Simulation summary

LAK on r2SCAN geometries predicts that an In atom (bonded to 5 O; 3.75 Å from the defect) at an O vacancy holding one H (charge +1; as H on metal; the missing O was bonded to 1 In and 3 Zn; nearest metals Zn at 1.9 Å, Zn at 2.3 Å, In at 2.6 Å, Zn at 2.9 Å and Ga at 3.2 Å) in a-InGaZnO4 obtained at a quenching rate of 270 K ps⁻¹ (remark: such values missed their lab check, which had only other elements; a learned potential made the glass; includes a lasting rearrangement of the glass) has a quadrupole coupling C_Q of ¹¹⁵In of -190 MHz.